First-principles data

LaGa2Al4 (No. 65) / TM (remark: doubtful: it includes the strain energy of another functional's geometry) / formation energy per atom: -0.3 eV per atom
ordered CdSe0.25Te0.75 (No. 38) / PET-OMAD-S+D3(BJ) (machine-learned potential) / formation energy per atom: -0.3 eV per atom
ScFe2Pt9 (No. 123) / LDA (remark: not the ground state) / formation energy per atom: -0.4 eV per atom
FeCo3Ge (No. 63) / GGA-PBEsol / formation energy per atom: -0.1 eV per atom
MoNiSi (No. 62) / GGA-PBEsol / formation energy per atom: -0.5 eV per atom
CoNi4Cu (No. 123) / GGA-PBEsol / formation energy per atom: 0.0 eV per atom
Sr4Pd4Au4As4Bi3Sb (No. 107) / r²SCAN / formation energy per atom: -0.6 eV per atom
Pd7AlGe2 (No. 139) / PET-MAD-S 1.6 (machine-learned potential) / formation energy per atom: -0.6 eV per atom
Ba5Ta2Nb2O15 (No. 156) / r2SCAN+rVV10 (remark: doubtful: it includes the strain energy of another functional's geometry) / formation energy per atom: -3.3 eV per atom
CsRb2Ag3Bi2 (No. 166) / GGA-PBEsol / formation energy per atom: -0.2 eV per atom
Ge3C (No. 44) / AM05 (remark: doubtful: it includes the strain energy of another functional's geometry) / formation energy per atom: 0.5 eV per atom
ordered In0.375Ga0.125Al0.5As (No. 6) / GGA-PBEsol / formation energy per atom: -0.3 eV per atom
ordered Cd0.75Zn0.25S0.25Se0.75 (No. 38) / HSE / formation energy per atom: -0.8 eV per atom
Y4ScCu5 (No. 123) / LDA (remark: doubtful: it includes the strain energy of another functional's geometry) / formation energy per atom: -0.2 eV per atom
chalcopyrite CuBSe2 / LDA / formation energy per atom: -0.1 eV per atom
Pd6In2SnSb (No. 25) / OFR2 (remark: doubtful: it includes the strain energy of another functional's geometry) / formation energy per atom: -0.4 eV per atom
Y8RuCu2 (C2/m) / r²SCAN / formation energy per atom: -0.2 eV per atom
ordered Ta0.875Nb0.125 (No. 139) / HSE / formation energy per atom: 0.0 eV per atom
Ag3AsS4 (No. 121) / GGA-PBEsol / formation energy per atom: -0.1 eV per atom
pyrite-type PtN2 / PET-OMAD-S (machine-learned potential) / formation energy per atom: 0.2 eV per atom
Sn2Ge5Se5Te2 (No. 44) / SCAN+rVV10 (remark: doubtful: it includes the strain energy of another functional's geometry) / formation energy per atom: -0.2 eV per atom
CsZnI3 (No. 12) / GGA-PBEsol / formation energy per atom: -1.2 eV per atom
monoclinic Li2ZrO3 / vdW-DF-cx / formation energy per atom: -3.0 eV per atom [measured: formation enthalpy = -1760.2 kJ/mol, or -3.0405 eV/atom (298.15 K)]
Y3CoAl3Sn2 (No. 189) / rMS-RPBEl (remark: doubtful: it includes the strain energy of another functional's geometry) / formation energy per atom: -0.6 eV per atom